Computed values

- half-Heusler ZrCoBi, Bi-site Sb (Sb_Bi), 1 in every 8 substituted: GGA-PBEsol unit cell dimension a 6.126 Å, average bond length at the dopant site (4 nearest neighbors) 2.611 Å, atomic volume change ΔΩ/Ω_0 -0.681 %
- VB2, (11-20) film, about 8 Å thick: GGA-PBE unit cell dimension a 3.029 Å, unit-cell parameter b 5.190 Å, average nearest-neighbor distance 1.899 Å, out-of-plane distance between the outermost atoms 6.045 Å
- trigonal magnesium cadmium zinc oxide Mg3CdZn2O6 (space group P3m1), Zn-site Fe (Fe_Zn) (site 2 of 2), 1 in every 6 substituted: r²SCAN unit cell dimension a 3.300 Å, lattice parameter c 15.99 Å, average bond length at the dopant site (4 nearest neighbors) 1.978 Å, atomic volume change ΔΩ/Ω_0 0.269 %
- PtTe (space group R-3m), P substituting for Te, under +1% of biaxial strain in the (0001) plane, 1 in 14: GGA-PBEsol unit cell dimension a 4.002 Å, lattice parameter c 19.55 Å, average bond length at the dopant site (3 nearest neighbors) 2.289 Å, atomic volume change ΔΩ/Ω_0 -0.345 %